{"compound": "PdIn", "space_group": "P6/mmm, hexagonal", "method": "HSEsol", "density of states within about 0.2 eV of the Fermi energy [states/eV per atom]": 0.348}
{"compound": "CaLiSn", "space_group": "I4/mmm", "method": "DFT-PBEsol", "density of states within about 0.2 eV of the Fermi energy [states/eV per atom]": 0.636}